## lithium iron fluoride LiFeF6 (R-3), +1.8% shear, axes [0001] and [11-20]
PET-OMat-S (machine-learned potential) results
strain energy per atom: 0.206 meV/atom
σ_shear: 0.306 GPa

## YSF (P63mc)
PBEsol+D3(BJ) results
remark: without LO-TO splitting
highest optical phonon frequency at Γ: 342 cm⁻¹